{"compound": "Ir", "space_group": "Fm-3m", "system": "free-standing 0.67 nm thick (111) film, 3 atomic layers, with 7.8 N atoms/nm² adsorbed in an ordered layer on the top face, 300 K, current along [10-1]", "method": "DFT (r2SCAN)", "remark": "not checked against measurements; the adsorbed layer is unstable against desorbing as molecules", "ballistic conductance divided by width (G_b/W) [G₀/nm]": 11.3, "specific ballistic conductance G_b/A [×10¹⁵ S/m²]": 1.32, "ballistic conductance per area normalized to the bulk value": 0.656, "conductivity relative to bulk at the same constant relaxation time": 0.414, "ballistic conductance relative to the clean film along the same crystal direction": 0.626}